DFT results

crystal, case, theory, remark, Arrhenius activation energy of the surface reaction starting from the adsorbed state at 250 °C [eV], log10 of the forward rate constant from the adsorbed state (s⁻¹) at 250 °C, log10(k_rev/s⁻¹) at 250 °C, −k_B d ln k_des/d(1/T) of the gaseous product at 250 °C [eV], log10[k_des(product) (s⁻¹)] at 250 °C, log10 of the reaction probability per surface collision at 250 °C
amorphous SiO2 surface bearing 4.1 OH groups per nm², "reaction O-H* + AlMe3 → O-AlMe2* + CH4 (AlMe3 = trimethylaluminium) at a full inhibitor layer of acetic acid (bound by AcOH + OH* → C2H3O2* + H2O; 3.4 per nm²), at a gas pressure of 10 Pa, in a 1.45 nm² simulation cell", transition-state theory on HSE06-D3(BJ)//r²SCAN+rVV10, not checked against measurements; one patch of a glass that a learned potential made; the slab has a lower form; with estimated vibrations, 1.12, 2.3, -13.3, 0.08, 12.2, -5.5